{"formula": "OSG (SiCOH) with two methyl groups per three Si atoms (modeled as Si27C18O45H54)", "case": "one CH4 molecule, diffusion bottleneck in a single cell, its center 1.77 Å from the closest atom of the guest-free glass, closest contact d(H···H) = 2.15 Å", "xc": "transition-state theory on r²SCAN+rVV10", "remark": "not checked against measurements; the glass is a bond-switching model; the gas only turns or shifts at the saddle; one of the path's saddles is unconfirmed, so the barrier may be too low; a lower path may be missing; the top is approximate, as no saddle converged; uncertain by an order of magnitude or more; a real film may be far more permeable", "log10 of the permeability in mol/(m s Pa) (that cell's, dilute gas, 25 °C)": -17.7, "log10 of the permeability in mol/(m s Pa) (that cell's, dilute gas, 200 °C)": -16.4, "log10 of the permeability in mol/(m s Pa) (that cell's, dilute gas, 400 °C)": -15.7}
{"formula": "fluorosilicate glass (SiOF) with 7% F (modelled as Si36F8O68)", "case": "one Cl2 molecule", "xc": "transition-state theory on r²SCAN+rVV10", "remark": "not checked against measurements; the glass is a bond-switching model; uncertain by an order of magnitude or more; a real film may be far more permeable", "log10 of the permeability in mol/(m s Pa) (dilute gas, 200 °C, median over 5 cells)": -26.4, "log10 of the permeability in mol/(m s Pa) (dilute gas, 400 °C, median over 5 cells)": -23.3, "log10 of the permeability in mol/(m s Pa) (dilute gas, 900 °C, median over 5 cells)": -20.0}
{"formula": "low-density amorphous SiO2", "case": "one Cl2 molecule, at one cell's limiting aperture, a ring window of 8 Si and 8 O atoms, centered 2.86 Å from the closest atom of the undeformed glass, nearest contact Cl–O 2.93 Å", "xc": "transition-state theory on r²SCAN+rVV10", "remark": "not checked against measurements; the glass is a bond-switching model; uncertain by an order of magnitude or more; a real film may be far more permeable", "log10 of the permeability in mol/(m s Pa) (that cell's, dilute gas, 200 °C)": -13.8, "log10 of the permeability in mol/(m s Pa) (that cell's, dilute gas, 400 °C)": -14.1, "log10 of the permeability in mol/(m s Pa) (that cell's, dilute gas, 900 °C)": -14.3}
{"formula": "BPSG with an atomic ratio B:P:Si = 3:2:14 (modeled as Si28B6P4O75)", "case": "one Ar atom, at the bottleneck of one simulation cell, in a ring of 5 Si, 1 B, 1 P and 7 O atoms, centered 2.04 Å from the nearest atom of the unperturbed glass, shortest contact Ar–O 2.60 Å", "xc": "transition-state theory on r²SCAN+rVV10", "remark": "not checked against measurements; the glass is a bond-switching model; uncertain by an order of magnitude or more; a real film may be far more permeable", "log10 of the permeability in mol/(m s Pa) (that cell's, dilute gas, 25 °C)": -30.9, "log10 of the permeability in mol/(m s Pa) (that cell's, dilute gas, 200 °C)": -24.6, "log10 of the permeability in mol/(m s Pa) (that cell's, dilute gas, 400 °C)": -21.4, "log10 of the permeability in mol/(m s Pa) (that cell's, dilute gas, 900 °C)": -18.2}
{"formula": "amorphous SiOC (9 at.% C, no H, modeled as Si42C10O64)", "case": "one HF molecule", "xc": "transition-state theory on rev-vdW-DF2 on r²SCAN+rVV10 geometries", "remark": "not checked against measurements; the glass is a bond-switching model; may hold only below about 10^3 Pa; for the intact gas, which may also react with the glass; uncertain by an order of magnitude or more; a real film may be far more permeable; in some cells a lower path may be missing, or one of the path's saddles is unconfirmed, so the barrier may be too low", "log10 of the permeability in mol/(m s Pa) (dilute gas, 25 °C, median over 5 cells)": -14.4}
{"formula": "amorphous SiC:H with a hydrogen content of 42 at.% (simulation cell Si40C44H60)", "case": "one CH4 molecule, in the ring of 10 Si and 10 C atoms forming one cell's bottleneck, centred 1.29 Å from the nearest atom of the undisturbed network, closest approach 1.69 Å (H to H)", "xc": "transition-state theory on r²SCAN+rVV10", "remark": "not checked against measurements; the glass is a bond-switching model; uncertain by an order of magnitude or more; a real film may be far more permeable", "log10 of the permeability in mol/(m s Pa) (that cell's, dilute gas, 25 °C)": -63.0, "log10 of the permeability in mol/(m s Pa) (that cell's, dilute gas, 200 °C)": -45.5, "log10 of the permeability in mol/(m s Pa) (that cell's, dilute gas, 400 °C)": -36.6}
{"formula": "amorphous Si4O5N2", "case": "one H2O molecule, at one cell's bottleneck, in a ring of 8 Si, 3 N and 5 O atoms, centred 2.07 Å from the nearest atom of the undisturbed glass, closest contact H to O 1.73 Å", "xc": "transition-state theory on r²SCAN+rVV10", "remark": "not checked against measurements; a learned potential made the glass; for the intact gas, which may also react with the glass; a lower path may be missing; uncertain by an order of magnitude or more; a real film may be far more permeable", "log10 of the permeability in mol/(m s Pa) (that cell's, dilute gas, 200 °C)": -26.9, "log10 of the permeability in mol/(m s Pa) (that cell's, dilute gas, 400 °C)": -23.7, "log10 of the permeability in mol/(m s Pa) (that cell's, dilute gas, 900 °C)": -20.2}